Simulation summary

- reactant complex of the gas-phase protolysis Co(EtCp)2 + HCOOH → Co(EtCp)(HCOO) + EtCpH, doublet; EtCpH: 1-ethylcyclopentadiene: ωB97X-D3(BJ) Co-C distance (bond that the reaction breaks) 2.08 Å, Co-C Mayer bond order (bond that the reaction breaks) 2.13, H-O distance (bond that the reaction breaks) 0.98 Å, H-O Mayer bond order (bond that the reaction breaks) 0.92, Co-O distance (bond that the reaction forms) 4.89 Å, Co-O Mayer bond order (bond that the reaction forms) 0.00
- AlSb (F-43m) with C replacing 3.12% of the Sb atoms (5.4×10²⁰ cm⁻³), neutral dopants in a periodic supercell, lattice constants fixed at the undoped r2SCAN+rVV10 values, without SOC: TASK on r2SCAN geometries (remark: not checked against measurements) shift on doping of the lowest level into which the conduction band edge splits -0.030 eV, spectral weight of the lowest level into which the conduction band edge splits 74 %, shift on doping of the second-lowest level into which the conduction band edge splits 0.101 eV, spectral weight of the second-lowest level into which the conduction band edge splits 12 %
- HfO2 in the polar orthorhombic Pca2_1 structure with Mg replacing 3.12% of the cations and O vacancies on 1.56% (compensating) and 1.56% (uncompensated) of the O sites, zero external stress, single Hf31MgO62 SQS cell, lowest-lying free (unconstrained) switching path found, 32-f.u. cell: HSE06 on r2SCAN+rVV10 geometries theoretical band gap (at the transition state) 2.79 eV
- hydroxylated wurtzite ZnO(0001) surface with a bridging OH density of 5.6 nm⁻², reaction OH* + tBuOH → OtBu* + H2O (surface group's replacement), lateral cell area of 1.08 nm²: r2SCAN+rVV10 (remark: not checked against measurements; no saddle was found; the barrier from the intact adsorbed state is unknown; the polar slab has an unscreened field; the product isn't quite the equation's) activation barrier (from the start of the path) 0.00 eV, overall barrier (largest rise from any state to a later one, desorption included) 1.38 eV
- ZrCl4/NiO(100) adsorption system with a bare substrate, molecularly adsorbed at 0.73 per nm²: rev-vdW-DF2//r2SCAN+rVV10 (remark: not checked against measurements; no Hubbard U) adsorption energy (negative if bound) -2.68 eV
- ruthenium (P63/mmc), W solute atom at the (0001) surface, unreconstructed vicinal (01-19) surface, close-packed B steps (triangular microfacet) alternating with A steps, mean terrace width 10.5 Å, W substituting for a surface Ru atom at the terrace center, one W per 8.1 Å of step length: PBEsol (remark: converged only to about 0.04 eV) change in the work function from the clean surface's 0.00 eV
- gallium arsenide, Si(Ga)-Vac(Ga) complex, charge -1, spin 1/2, about C1 symmetry, nucleus: Si with 4 As at 2.35 to 2.41 Å, part of the defect, 4.67 Å from the atom with the most spin: DD-PBE0 on HSE06 geometries (remark: the isotropic part lacks core polarization) isotropic ²⁹Si hyperfine coupling a 2.35 MHz, axial ²⁹Si hyperfine coupling b (A∥ = a + 2b) 0.12 MHz
- Mo at the coincidence interface of Ir(111) with Si-terminated 3C-SiC(111), one solute atom per 0.77 nm², matched at 4:3 surface cells, rotated by 30°, SiC strained by 1.9% and 1.9%: RPBE (remark: the same calculation in r2SCAN missed its lab check; an idealized interface, with no sites tried inside the SiC; the conductor would break within itself first) Rice-Wang change in the work of separation per solute atom (negative if embrittling) (solute on the Ir fracture surface) -0.26 eV